DFT results

Ag1 F6 K1 (space group R-3m), (11-20)-oriented surface, 11.5 Å slab
functional: HSE06
calculated smallest valence-to-conduction band gap at the same k-point: 3.505 eV